Compound  Symmetry  Case  Theory  Remark  Result
low-density non-crystalline InGaZnO4 (mass density 4.75 g/cm³)  -  O atom (neighbours Ga at 1.86 Å (which has 4 O), Ga at 1.86 Å (4 O), Zn at 2.03 Å (4 O)), pristine structure from quench run 3, 1 eV line broadening, absolute energy scale set by the measured peak of ZnO  LAK with a full core hole on r2SCAN geometries  not checked against measurements; a learned potential made the glass  O K-edge XANES peak cross-section (only peak) 1.24 Mb
rutile TiO2 with 1 Si for Ti in 8 formula units  -  stress-free, space group C2/m, the ideal rutile cell's axes a ≤ b  DFT (LDA)  the same calculation in r2SCAN+rVV10 missed its lab check; undoped rutile TiO2 comes out much too soft  soft TO mode frequency for E ∥ a 160 cm^-1; b-axis soft-mode frequency 160 cm^-1; soft-mode frequency along the c axis 125 cm^-1; a-axis soft-mode contribution normalized to the a-axis ionic dielectric constant 0.29; soft-mode fraction of the ionic dielectric tensor component ε_ion,bb 0.29; Δε_soft/ε_ion along c 0.40
CaMgSi2O6 (amorphous)  -  reaction Ca-O + H2O → Ca-OH + H-O of one molecule with one Ca-O bond, at one 2.45 Å bond picked for a low transition state and for a low product, with the attacked Ca bonded to 5 O, and the leaving O to 1 Si, 1 Mg and 1 Ca at angles of 98° and 137° to the bond  transition-state theory on r2SCAN+rVV10  not checked against measurements; a learned potential made the glass; other bonds change too; rough, as the saddle's unstable mode wasn't resolved; no tunnelling or back reaction  log10 of the pre-exponential factor in s⁻¹ at 25 °C, including the zero-point contribution 13.1; log10 of the pre-exponential factor in s⁻¹ at 400 °C, including the zero-point contribution 12.9; log10 of the pre-exponential factor in s⁻¹ at 900 °C, including the zero-point contribution 12.9
alpha-quartz SiO2  P3221  Zr on Si's site next to interstitial F, charge -1, atom: Zr with 4 O at 1.97 to 2.02 Å and 1 F at 2.01 Å, part of the defect  DFT-r2SCAN  -  ground-state q_Bader(Zr) 2.68 e